Simulation summary

* clean TiN(100), MoO2Cl2 adsorbed on a full inhibitor layer of iodoethane (bound by EtI → C2H5* + I*; 1.7 per nm²), less one molecule per cell,, 1.78 nm² supercell: transition-state theory on optB88-vdW//r²SCAN+rVV10 (remark: not checked against measurements; its electronic state is in doubt; the inhibitors move aside, over an unknown barrier; with estimated vibrations) activation energy for molecular desorption from the Arrhenius equation at 400 °C 4.03 eV, log10 k_des (k_des in s⁻¹) for desorption of the intact molecule at 250 °C -19.8, log10 k_des (k_des in s⁻¹) for desorption of the intact molecule at 400 °C -11.1, log10 k_des (k_des in s⁻¹) for desorption of the intact molecule at 550 °C -5.6
* non-crystalline SiO₂ with 4.1 surface OH groups per square nanometer, reaction O-[C3H9Si]* + Si(NCO)4 → O-Si(NCO)3* + [C3H9Si]NCO at a full inhibitor layer of (dimethylamino)trimethylsilane (bound by SiMe3(NMe2) + H* → SiC3H9* + C2H7N; 2.8 per nm²), in-plane cell area 1.45 nm², pressure of the gas 10 Pa: transition-state theory on ωB97M-V//r²SCAN+rVV10 (remark: not checked against measurements; an unconfirmed saddle; one patch of a glass that a learned potential made; the separated products may be too high; the slab has a lower form; with estimated vibrations) log10 of the net rate per site in s⁻¹ at 150 °C, ignoring competing reactions -22.6, log10 of the net rate per site in s⁻¹ at 250 °C, ignoring competing reactions -19.0, log10 of the net rate per site in s⁻¹ at 350 °C, ignoring competing reactions -16.6
* amorphous Al2O3 with 7.2 OH per nm², reaction C7H18NO3Si* + H* → C7H19NO3Si at a full inhibitor layer of (3-aminopropyl)triethoxysilane (bound by APTES + H* → SiC7H18NO2* + C2H6O; 0.9 per nm²), 1.11 nm² cell: transition-state theory on rev-vdW-DF2//r²SCAN+rVV10 (remark: r2SCAN+rVV10 missed its lab check on layers' densities and losses; one patch of a glass that a learned potential made; the slab has a lower form) Arrhenius activation energy for the forward reaction (250 °C) 0.64 eV, log10 of the forward rate constant in s⁻¹ at 250 °C 6.9, log10 of the reverse rate constant in s⁻¹ at 250 °C 10.9, Arrhenius activation energy for product desorption into the gas phase at 250 °C 1.70 eV, base-10 logarithm of the product desorption rate constant in s⁻¹ at 250 °C 3.3
* bare Cu(111), reaction [C4H9S]* + Si(NCO)4 → NCO* + [C4H9S]Si(NCO)3 at a full inhibitor layer of butanethiol (bound by BuSH → C4H9S* + ½ H2; 6.1 per nm²), 1.48 nm² cell: rev-vdW-DF2//r²SCAN+rVV10 (remark: not checked against measurements; a surface atom is drawn up, over an unknown barrier; an inhibitor lifts off the surface, over an unknown barrier; from a constrained structure, not a true saddle) transition-state energy referenced to the reactants at infinite separation 3.89 eV, Ea from the adsorbed state 4.26 eV
* bare Ru(10-10), reaction MoCl5 → MoCl4* + Cl* at a full inhibitor layer of (dimethylamino)trimethylsilane (bound by SiMe3(NMe2) → SiC5H14N* + ½ H2; 2.2 per nm²), less one molecule per cell,, 0.92 nm² cell, gas at 10 Pa: transition-state theory on r²SCAN+rVV10 (remark: not checked against measurements; r2SCAN+rVV10's magnetism here may be an artefact; with estimated vibrations) Arrhenius activation energy for reaction from the adsorbed state (400 °C) 0.47 eV, lg(A/s⁻¹) for the forward reaction of the adsorbed reactant, T = 400 °C 13.2, lg(k/s⁻¹) for the reaction starting from the adsorbed state, 400 °C 9.7, log10 of the reverse rate constant in s⁻¹ at 400 °C 7.9, log10 of the one-way (forward) rate per site in s⁻¹ at 400 °C, with no reverse reaction 4.1
* bare Mo(110) surface, H2 adsorbed on a full inhibitor layer of HCOOH (bound by HCOOH → CHO2* + ½ H2; 7.2 per nm²), 1.54 nm² supercell: RPBE//r²SCAN+rVV10 (remark: r2SCAN+rVV10 missed its lab check on layers' densities and losses) molecular E_ads, negative for exothermic adsorption 0.01 eV
* Ge(100)-(2×1):H with one H per dimer atom, reaction Ge-H* + RuO4 → Ge-(RuO4·H)*, in-plane cell area 1.28 nm², pressure of the gas 10 Pa: transition-state theory on rev-vdW-DF2//r²SCAN+rVV10 (remark: this method missed its lab check on sticking probabilities; a lower path may exist; an electron probably moves on adsorption; the path was followed in a higher electronic state) log10 of the net rate per site in s⁻¹ at 150 °C, ignoring competing reactions 4.3, log10 of the net rate per site in s⁻¹ at 250 °C, ignoring competing reactions 4.0, log10 of the net rate per site in s⁻¹ at 350 °C, ignoring competing reactions 3.8, log10 of the net rate per site in s⁻¹ at 450 °C, ignoring competing reactions 2.6
* Si(100)-(2×1) with one Si–OH and one Si–H per dimer and all Si–OH sites along the same edge of the row, reaction O-H* + MoCl5 → O-MoCl4* + HCl, in-plane cell area 1.18 nm², pressure of the gas 10 Pa: transition-state theory on HSE06-D3(BJ)//r²SCAN+rVV10 (remark: not checked against measurements; a lower, reacted state exists; other bonds change too) Arrhenius activation energy for product desorption into the gas phase at 250 °C 0.25 eV, base-10 logarithm of the product desorption rate constant in s⁻¹ at 250 °C 12.3